[PBEsol + Boltzmann transport] Nb in Im-3m (remark: the mean free path is too short for Boltzmann transport to be reliable): electron mean free path at 295 K, as ρλ over the phonon-limited resistivity = 2.42 nm, current-weighted electron mean free path at 295 K = 2.82 nm